DFT results

With PET-OMat-S (machine-learned potential), we obtain for ZnNi2AuN [P4/mmm] a B_0 of 165 GPa.